r²SCAN predicts that monoclinic ScIn3O6 (space group C2) has a formation enthalpy of -2.34 eV per atom.

r²SCAN predicts that the trigonal Fe2Pd3CuAl6 (0001) surface (space group P-3m1) has a surface energy of 1.55 J/m2.